Simulation summary

compound  symmetry  method  volume [Å³ per atom]
Li7NbO6  R3  DFT (LDA)  8.9
Ba2O6SnTi  P4/mmm  DFT-PBEsol  13.3